When the reaction O-[C5H13O2Si]* + Hf(NMe2)4 → O-Hf(NMe2)3* + [C5H13O2Si]NMe2* (Hf(NMe2)4 = tetrakis(dimethylamido)hafnium) at a full inhibitor layer of trimethoxy(propyl)silane (bound by Si(nPr)(OMe)3 + H* → SiC5H13O2* + CH4O; 2.5 per nm²), less one molecule per cell, on amorphous HfO2 with 6.7 OH per nm² (1.19 nm² cell, gas at 10 Pa) is calculated with transition-state theory on ωB97M-V//r2SCAN+rVV10 (remark: not checked against measurements; from a constrained structure, not a true saddle; one patch of a glass that a learned potential made; the true top may be higher; with estimated vibrations), the log10 of the forward rate constant from the adsorbed state (s⁻¹) at 250 °C is -7.1.

When rutile GeO2 (at 300 K within the relaxation time approximation) is calculated with r2SCAN + Boltzmann transport (3- and 4-phonon and isotope scattering), the frequency below which phonons contribute 10% of κ_L is 1.1 THz, the frequency below which phonons contribute 50% of κ_L is 4.1 THz and the frequency below which phonons contribute 90% of κ_L is 9.7 THz.

We ran DFT (r2SCAN) on an O atom (bonded to 1 In and 2 Ga at 1.84 to 2.03 Å) in amorphous oxide with a metal composition of In:Ga:Zn = 2:2:1 (quenched structure 1, no defects) (remark: such values missed their lab check; a learned potential made the glass) and found that its ¹⁷O QCC (C_Q) is 5.02 MHz and its quadrupole asymmetry parameter η is 0.30.

We ran binary-encounter-Bethe (BEB) theory on Hartree-Fock orbitals with an ωB97M-V threshold on gaseous RhCl2(NH2) (name: amidodichlororhodium) (remark: not checked against measurements; Hartree-Fock's electronic state may differ from DFT's; a ground state's spin is unsure) and found that its electron-impact ionisation rate coefficient for Maxwellian electrons at kT = 2 eV is 3e-16 m³/s, its electron-impact ionisation rate coefficient for Maxwellian electrons at kT = 3 eV is 2.5e-15 m³/s, its electron-impact ionisation rate coefficient for Maxwellian electrons at kT = 5 eV is 1.7e-14 m³/s and its electron-impact ionisation rate coefficient for Maxwellian electrons at kT = 10 eV is 9e-14 m³/s.

We ran r2SCAN+rVV10//rev-vdW-DF2 on an adlayer of TiCp on Si/Ti-terminated C54-TiSi2(131) (axes a < b < c) (slab cell with a surface area of 1.11 nm²) (remark: not checked against measurements) and found that its average formation energy per adsorbate at a coverage of 0.9 nm⁻², relative to bulk Ti and gas-phase CH4 and H2 is 3.88 eV and its average formation energy per adsorbate at a coverage of 1.8 nm⁻², relative to bulk Ti and gas-phase CH4 and H2 is 3.89 eV.

We ran RPBE on Ag grain-boundary diffusion in fcc Au along the Σ5 (310)[001] symmetric tilt boundary (remark: the same calculation in r2SCAN missed its lab check) and found that its segregation energy referenced to the solute's lowest-energy site in bulk Au (negative values favor segregation) is -0.05 eV.

When the aqueous-phase reaction of OH⁻ with the hydrogen-terminated Si10 cage that cleaves the SiF2-Si bond at an edge site representing the (100) surface (3 extra explicit H2O, [etchant] = 1 M, associative pathway) is calculated with ωB97M-V/C-PCM//B3LYP-D4 (remark: this method missed its lab check), the Gibbs free energy of the reactant complex relative to the separated reactants at 25 °C is 43.6 kJ/mol, the Gibbs energy change from the separated reactants to the first intermediate (adduct) at 25 °C is -55.5 kJ/mol, the ΔG(IM2) relative to isolated reactants (bond cleaved, new group on central atom, T = 25 °C) is -51.0 kJ/mol, the ΔG‡ for H transfer via TS3 measured from the separated reactants at 25 °C is -39.9 kJ/mol and the Gibbs free energy of the product complex relative to the separated reactants at 25 °C is -159.7 kJ/mol.

When one He atom in SiN:H (amorphous, H content 20 at.%, model Si44N62H26) (in one cell's bottleneck window, ringed by 6 silicon and 6 nitrogen atoms, centered 1.3 Å from the nearest atom of the unperturbed matrix, closest approach 1.67 Å between helium and hydrogen) is calculated with transition-state theory on r2SCAN+rVV10 (remark: not checked against measurements; the glass is a bond-switching model; uncertain by an order of magnitude or more; a real film may be far more permeable), the log10(P in mol/m/s/Pa) for the given cell, dilute-gas regime, 25 °C is -33.3, the log10(P in mol/m/s/Pa) for the given cell, dilute-gas regime, 200 °C is -25.9 and the log10(P in mol/m/s/Pa) for the given cell, dilute-gas regime, 400 °C is -22.1.

We ran DFT-PBEsol on a single Ru adatom on the Ru/Ta(110) surface alloy with 25% Ru in the top layer (remark: the same calculation in r2SCAN+rVV10 missed its lab check on metal adatoms; the added element's arrangement is assumed) and found that its E_ad, free-atom reference (negative for exothermic adsorption) is -7.213 eV.

We ran PBE0-D3(BJ) on the gas-phase reaction AlH2Cl → AlH2 + Cl and found that its reactant Al-Cl distance to the leaving group is 2.097 Å, its Σ(Wiberg-Mayer bond orders) to the leaving ligand is 0.97, its relaxed stretching force constant of the bond being broken is 255 N/m, its net Bader charge on the leaving group in the reactant is -0.83 e and its electronic bond dissociation energy without fragment relaxation is 501 kJ/mol.

When the Mo(NH)(PF3)2 adsorbate on the mixed molybdenum/nitrogen termination of beta-Mo2N(001) is calculated with r2SCAN+rVV10//rev-vdW-DF2 (remark: the same calculation in rev-vdW-DF2 missed its lab check), the ΔE_form, energy zero set by solid Mo and HF, PH3, NH3 and H2 gases is -5.91 eV.

When a vacant silicon site (VSi) in hafnon (HfSiO4) (ground-state configuration in each charge state) is calculated with DFT (r2SCAN) (remark: the supercell may bias an open shell's anisotropy; not checked against measurements), the formation energy shift per percent of tensile biaxial (001) strain, q = -1, at E_F = E_V is -103 meV/%, the lowest slope of formation energy vs. tensile strain among defect orientations, uniaxial stress along [100], charge -1, Fermi level at the valence band maximum is -55 meV/% and the maximum strain derivative of the defect formation energy over orientations, uniaxial tension along [100], charge state -1, Fermi level at the VBM is -43 meV/%.

We ran ωB97X-D3(BJ) on gaseous P2⁺ (doublet, cation of: diphosphorus) and found that its zero-point energy correction is 0.048 eV and its vibrational frequency (harmonic) is 775 1/cm.

When a parallel bilayer of InSe in AbbA BccB stacking (under a vertical pressure of 2 GPa, sites lettered from the bottom, anions in capitals) is calculated with optB86b-vdW (remark: not checked against measurements), the E_VBM − E_vac (top side) is -5.705 eV and the energy of the conduction band bottom with the top-side vacuum level set to zero is -4.792 eV.

When gaseous LuH2 (name: lutetium dihydride) is calculated with ωB97X-D3(BJ), the q_Hirshfeld(Lu) is 0.52 e, the Hirshfeld charge q(H) per atom is -0.26 e, the Hirshfeld spin population on the Lu atom is 0.92 and the per-atom H Hirshfeld spin population is 0.04.

When the surface reaction Rh(C2H4)(CO)2_ads → Rh(CO)2_ads + C2H4_ads at the Al/Rh-terminated (110) surface of RhAl is calculated with optB88-vdW//rev-vdW-DF2 (remark: the same calculation in rev-vdW-DF2 missed its lab check), the barrier height from the adsorbed reactant to the transition state is 0.58 eV.

When the gas-phase dissociative ionization e⁻ + RuOCl3 → RuCl3 + O⁺ + 2 e⁻ is calculated with ωB97M-V//ωB97X-D3(BJ) (remark: not checked against measurements), the thermodynamic threshold (T = 0 K) is 17.68 eV.

When the reaction Mo(NMe2)4 → C8H23MoN4* + H* (by C-H scission; Mo(NMe2)4 = tetrakis(dimethylamido)molybdenum) at a full inhibitor layer of acetylacetone (enol) (bound by Hacac → C5H7O2* + ½ H2; 2.7 per nm²) on pristine W(110) (in-plane cell area 1.48 nm²) is calculated with rev-vdW-DF2//r2SCAN+rVV10 (remark: not checked against measurements), the TS energy relative to separated reactants is 1.17 eV, the activation energy E_a referenced to the adsorbed state is 1.82 eV and the E_TS(inhibited) − E_TS(uninhibited), each at its best site is 4.99 eV.

We ran PBEsol (partly with r2SCAN force constants) + T-matrix and Boltzmann transport on substitutional hydrogen on the nitrogen site (HN) in AlN (defect charge +2, conc. 1E20 cm-3, w/o free-carrier scattering, directional avg.) (remark: the same calculation in r2SCAN missed its lab check on dopants that give free carriers; the defect's scattering is probably a little low) and found that its lattice thermal conductivity κ_L at 300 K for a boundary mean free path of 20 nm is 26.4 W/(m·K), its lattice thermal conductivity κ_L at 300 K for a boundary mean free path of 100 nm is 52.3 W/(m·K) and its lattice thermal conductivity κ_L at 300 K for a boundary mean free path of 1000 nm is 89.7 W/(m·K).

When splitting of chemisorbed MoOI4 into adsorbed MoOI3 and an iodine adatom on Si-terminated Mo3Si(110) is calculated with harmonic transition-state theory on rev-vdW-DF2 (remark: this method missed its lab check on barriers), the log₁₀ of the forward rate constant k_f (s⁻¹) at 200 °C is 11.0, the log₁₀ of the forward rate constant k_f (s⁻¹) at 300 °C is 11.2, the log₁₀ of the forward rate constant k_f (s⁻¹) at 400 °C is 11.4, the log10 of the reverse rate constant in s⁻¹ at 300 °C, per site at unit coverages is 0.9 and the reactive sticking coefficient at 300 °C (log10) is 0.0.

We ran DFT (r2SCAN) on layered hexagonal (held flat) GaN with Nd on 4.17% of the cation sites (stress-free, one quasi-random Ga46Nd2N48 cell) (remark: not checked against measurements) and found that its a-axis lattice constant is 3.337 Å and its lattice constant c is 4.789 Å.

We ran r2SCAN on rescaled PBEsol geometries on an unsupported (100) film with a thickness of 2.96 nm, made of CoAl (space group No. 221) (21-layer slab, Al-terminated on both sides) (remark: a lower magnetic state may have been missed) and found that its DOS at E_F is 0.305 states/(eV atom).

When the elementary step NH2* + O* → NH* + OH* on Mo(321) is calculated with rev-vdW-DF2 (remark: not checked against measurements), the reaction energy at infinite separation of the adsorbed species is 0.38 eV.

When the SiCl2⁻ + Cl dissociation channel of electron attachment to an isolated SiCl3 molecule is calculated with ωB97M-V//ωB97X-D3(BJ) (remark: not checked against measurements), the thermodynamic threshold (T = 0 K) is 1.63 eV.